First-principles data

formula, space group, system, functional, remark, result
Al2Cu2Rh, No. 83, -1.5% biaxial strain in the (001) plane, PBEsol, -, lattice constant a 6.124 Å; lattice constant c 3.442 Å; density 7.306 g/cm³; mean distance to the nearest neighbour 2.553 Å; shortest distance from Cu to its first shell of neighbours 2.537 Å; longest distance from Cu to its first shell of neighbours 2.789 Å
AlNiTcTi, No. 216, -, PBEsol, -, elastic constant C44 98.43 GPa; Poisson's ratio (Hill average) 0.284; longitudinal speed of sound in a polycrystal 6.734 km/s; transverse speed of sound in a polycrystal 3.699 km/s; elastic Debye temperature 519.1 K
Ge4S2Se3Sn, No. 166, -, r2SCAN, -, formation energy -0.2 eV/atom
LaCoSb, I41md, -, SevenNet-l3i5 (machine-learned potential), doubtful: it relaxed to a cell whose proportions differ from the given one's by over 8%, lowest optical phonon at the zone centre (negative if imaginary) 32.67 cm⁻¹